Formula	Case	Method	Remark	Result
AlN	point defect Pd_{Al}, neutral defect with 3 unpaired electrons, directionally averaged	PBEsol (partly with r2SCAN force constants) + T-matrix and Boltzmann transport	the same calculation in r2SCAN missed its lab check; leaves out scattering by the defect's spin or reorientation	concentration of defects at which the phonon thermal conductivity at 300 K falls by 10% 2.4e+18 per cm³; concentration of defects at which the phonon thermal conductivity at 300 K falls by 50% 5.4e+19 per cm³
Be-doped tetragonal (P42/nmc) Hf₀.₅Zr₀.₅O₂ with Be on 3.12% of cation sites and compensating vacancies on 1.56% of O sites	cell and ions relaxed to zero stress, single Zr₁₆Hf₁₅BeO₆₃ SQS cell	r2SCAN+rVV10	the tetragonal cell is distorted, and is tetragonal only on average	average QTAIM atomic charge of Be 1.77 e; average QTAIM atomic charge of Hf 2.73 e; average QTAIM atomic charge of Zr 2.69 e; average QTAIM atomic charge of O -1.36 e
Ga in place of one Al atom 2.5 Å below the Al/Sc-terminated Al3Sc(111) surface	-	BEEF-vdW on rescaled rev-vdW-DF2 geometries	the same calculation in rev-vdW-DF2 missed its lab check on pure metals	E_subst for Ga replacing Al, with μ(Ga) = E(GaH₃, gas) − (3/2)E(H₂, gas) and μ(Al) = E(solid Al) per atom -1.43 eV; solute segregation energy (zero at the corresponding site 4.9 Å deep, negative where this site is more stable) -0.03 eV
GaN	Vac_{Ga}–Ge_{Ga}, charge +1, spin 3/2, about C1 symmetry, nucleus: Ge with 4 N at 1.81 to 1.90 Å, part of the defect, 5.13 Å from the atom with the most spin	DFT-HSE06	the ground state is unsure; the isotropic part lacks core polarization	isotropic hyperfine coupling A_iso of the ⁷³Ge nucleus 0.83 MHz; ⁷³Ge axial hyperfine parameter b (defined by A∥ = a + 2b) -0.01 MHz
decomposition of AlI₃* to AlI₂* + I* on the Al/Ni termination of NiAl(110) in the presence of preadsorbed aluminum (12.8 atoms/nm²)	0.94 nm² surface supercell	rev-vdW-DF2	this method missed its lab check on clean surfaces' barriers	E_a from the adsorbed reactant 0.25 eV; apparent activation barrier, referenced to the gas-phase reactant -1.64 eV
gas-phase dissociative ionization e⁻ + Ru(C6H6)(chd) → Ru(chd) + C6H6⁺ + 2 e⁻	chd: 1,3-cyclohexadiene	ωB97M-V//ωB97X-D3(BJ)	not checked against measurements	thermodynamic threshold (T = 0 K) 12.11 eV
amorphous In-Zn oxide (In:Zn = 1:3)	O atom (bonded to 3 In and 1 Zn at 2.07 to 2.24 Å), defect-free, quenched sample 1	LAK on r2SCAN geometries	such values missed their lab check; a learned potential made the glass	NQCC C_Q for ¹⁷O 4.05 MHz
ferroelectric orthorhombic HfO₂	point defect Mg_{Hf}, energetically preferred configuration in each charge state	DFT-r2SCAN	not checked against measurements	relaxation volume in charge state -2 with the Fermi level at the valence band maximum 2.4 Å^3; Ω_rel for q = -2 with E_F at the conduction-band minimum -1.1 Å^3; change in formation energy per unit tensile biaxial strain in the (001) plane for charge state -2 with the Fermi level at the valence band maximum -20 meV/%; slope of defect formation energy vs. tensile strain, uniaxial stress along [100], charge -2, Fermi level at the valence band edge 28 meV/%